When InSe3 (P1, triclinic) is calculated with r2SCAN+rVV10, the elastic shear modulus is 9 GPa and the elastic modulus (E) is 24 GPa.